Relaxed structures from a DFT study of a Ga dangling bond (backed by three As) near the interface of HfO2 on GaAs(110)

They can include metastable forms and reference structures, such as a clean host or a free molecule. Learned potentials proposed many of the starting structures, and made any amorphous part.

A reaction's end (As48Ga48H4Hf39O78, charge +1, net moment 1 μB), relaxed in HSE06:
217
Lattice="11.3358 0 0 0 12.0234 0 -0.0142 0.5917 27.5038" pbc="T T T"
As 7.049 0.109 0.002
Ga 8.209 2.266 0.117
As 1.252 0.103 0.306
As 6.9 4.37 0.291
Ga 2.835 2.043 0.435
As 1.327 4.034 0.438
Ga 8.694 10.371 0.481
Ga 8.504 6.162 0.635
Ga 2.661 10.152 0.576
As 1.294 8.075 0.723
As 7.336 8.315 0.653
Ga 2.629 6.022 0.801
Ga 5.848 0.183 2.202
As 9.815 2.174 2.195
Ga 0.017 0.228 2.403
As 4.302 2.114 2.417
Ga 5.659 4.171 2.415
As 4.311 10.241 2.377
Ga 11.308 4.083 2.46
As 4.322 6.206 2.505
Ga 5.7 8.239 2.503
As 9.956 6.137 2.565
As 9.961 10.249 2.556
Ga 11.252 8.199 2.705
Ga 8.516 2.155 4.301
As 1.434 0.211 4.428
As 7.082 0.168 4.355
Ga 2.921 2.158 4.441
As 7.082 4.146 4.422
As 1.468 4.15 4.408
Ga 2.87 10.24 4.404
Ga 2.857 6.185 4.485
Ga 8.474 6.154 4.504
As 7.109 8.196 4.495
Ga 8.5 10.221 4.506
As 1.473 8.208 4.557
As 9.931 2.18 6.335
Ga 5.691 0.171 6.374
Ga 0.03 4.174 6.391
Ga 5.685 4.169 6.442
As 4.258 10.206 6.435
Ga 0.024 0.188 6.451
As 4.279 2.165 6.473
As 4.286 6.184 6.482
As 9.943 6.18 6.464
Ga 0.021 8.194 6.529
Ga 5.677 8.205 6.471
As 9.95 10.2 6.491
Ga 8.516 2.18 8.343
As 1.472 4.193 8.374
As 7.097 4.178 8.449
Ga 2.84 10.213 8.448
As 7.117 12.18 8.375
Ga 2.845 2.164 8.46
Ga 2.877 6.196 8.488
Ga 8.514 6.186 8.453
As 1.452 8.185 8.519
As 7.102 8.202 8.47
Ga 8.548 10.186 8.499
As 1.414 12.201 8.495
As 10.008 2.209 10.304
Ga 5.665 12.198 10.342
Ga 0.08 4.206 10.351
Ga 5.642 4.184 10.435
As 9.938 6.168 10.447
As 4.248 2.164 10.475
As 4.27 6.21 10.521
Ga 0.051 8.141 10.529
Ga 5.658 8.232 10.451
As 4.207 10.214 10.487
As 9.994 10.161 10.518
Ga 0.032 12.202 10.548
Ga 8.557 2.324 12.218
As 7.349 12.211 12.165
As 1.519 4.162 12.33
As 7.036 4.195 12.439
Ga 8.406 6.212 12.356
Ga 2.901 2.122 12.54
As 7.041 8.226 12.464
Ga 8.597 10.11 12.525
Ga 2.708 10.174 12.478
Ga 2.973 6.13 12.629
As 1.439 8.089 12.582
As 1.368 12.221 12.662
H 5.304 10.678 13.486
Ga 5.946 0.497 14.009
As 10.026 2.356 14.202
Ga 0.004 4.51 14.163
As 9.67 6.24 14.415
Ga 11.171 8.19 14.438
As 4.198 10.143 14.415
Ga 5.719 4.176 14.536
As 4.288 2.106 14.594
Ga 5.733 8.075 14.577
Ga 11.121 12.247 14.648
As 9.8 10.203 14.693
As 4.254 6.115 14.768
H 8.961 2.426 15.277
O 1.172 5.067 15.439
O 6.46 11.691 15.58
O 7.016 4.133 15.966
O 0.394 8.027 16.326
O 0.083 0.744 16.519
Hf 4.376 11.954 16.625
Hf 8.317 5.635 16.746
Hf 1.552 6.259 16.853
O 8.629 7.921 17.207
O 9.038 3.827 17.327
Hf 10.227 9.075 17.344
O 6.517 6.322 17.428
O 2.751 10.761 17.432
Hf 7.239 11.631 17.401
O 3.08 1.206 17.472
O 5.856 1.207 17.455
Hf 6.922 2.886 17.642
O 3.233 7.503 17.62
O 8.516 1.326 17.683
Hf 10.384 2.353 17.672
O 2.878 4.936 17.74
O 5.378 10.522 17.739
O 8.978 10.678 17.822
O 5.083 3.796 17.857
Hf 4.63 5.95 18.027
O 0.207 5.542 18.053
Hf 1.294 12.205 18.062
O 1.076 2.47 18.215
Hf 3.2 3.034 18.406
Hf 3.702 9.305 18.48
O 8.706 5.977 18.74
O 0.073 10.425 18.666
Hf 7.407 7.586 18.937
O 10.806 0.938 19.13
O 10.62 7.954 19.058
O 5.264 7.768 19.23
O 7.242 11.797 19.48
Hf 9.319 11.71 19.624
O 7.15 3.227 19.672
O 10.409 3.458 19.681
Hf 10.534 5.95 19.655
O 2.157 9.092 19.86
O 7.678 9.293 19.877
O 1.934 0.686 19.985
O 4.339 2.157 20.046
O 4.919 5.241 19.989
O 2.243 3.754 20.066
O 4.217 10.369 20.207
Hf 0.164 9.165 20.378
Hf 0.715 2.414 20.452
Hf 6.276 10.486 20.67
O 7.238 6.835 20.833
Hf 8.769 3.4 20.946
O 8.93 1.253 20.985
Hf 5.522 3.463 20.987
O 0.664 6.386 21.042
O 10.13 10.603 21.085
O 9.391 5.293 21.227
Hf 3.489 0.603 21.251
Hf 5.252 6.804 21.273
O 3.284 7.074 21.451
Hf 2.256 5.167 21.575
O 5.421 12.114 21.618
O 10.054 8.053 21.685
Hf 3.121 9.17 21.747
O 5.285 8.833 21.883
O 0.153 1.29 22.094
O 0.886 3.696 22.122
O 7.211 4.339 22.124
O 1.141 8.918 22.226
O 4.103 4.287 22.251
O 7.531 10.859 22.344
O 2.886 1.877 22.59
Hf 8.164 6.266 22.591
O 3.055 11.068 22.561
O 5.92 2.322 22.721
Hf 9.197 9.579 22.75
Hf 9.66 0.902 22.887
O 9.306 2.993 22.863
Hf 0.192 7.252 23.071
O 5.87 6.514 23.188
O 7.739 8.273 23.339
O 1.768 5.898 23.386
Hf 6.25 12.28 23.416
O 9.977 6.061 23.621
Hf 0.944 2.415 23.755
O 10.024 11.147 23.805
Hf 5.799 8.653 23.922
O 3.527 8.844 23.948
Hf 4.217 3.044 23.975
Hf 7.592 3.188 24.029
O 7.902 1.143 24.055
O 10.255 8.602 24.186
O 5.534 10.608 24.303
O 4.582 0.954 24.488
O 7.802 5.327 24.488
O 10.712 1.447 24.621
Hf 3.409 11.377 24.559
O 1.714 12.436 24.669
O 2.416 3.222 24.841
O 4 5.043 24.793
O 0.175 4.234 24.903
O 5.912 3.54 25.023
Hf 5.807 5.684 25.211
O 0.879 7.282 25.171
Hf 2.024 5.255 25.296
O 0.955 9.873 25.34
Hf 9.809 5.095 25.383
Hf 11.304 11.669 25.408
O 5.684 7.625 25.566
Hf 2.545 8.54 25.678
O 8.809 3.381 25.792
Hf 10.732 8.575 26.094
O 3.413 10.315 26.314
O 3.106 6.77 26.424
O 9.736 6.787 26.573
O 10.009 10.43 26.605
H 3.887 2.614 26.788
H 6.423 8.857 26.961
